DFT results

formula	space group	case	method	remark	result
B2 LiMg	Pm-3m	-	DFT-PBE	-	calculated VBM–CBM gap 0.00 eV
Pb2Sn2S2TeSe	Pm	1 + 1 superlattice	optB88-vdW	doubtful	m<sub>e</sub>* 0.29 m_e
AsSbSe<sub>2</sub>Te	-	atomically thin sheet, two layers, turned 180°, Se over As	vdW-DF-cx	doubtful: the k-points may have missed a band edge, or a crossing of bands	calculated VBM–CBM gap 0.47 eV
InTe	-	sheet, two layers, turned 180°, Te over In	PBE+D3(BJ)	-	interlayer binding energy E<sub>b</sub> of the two sheets 0.299 J/m²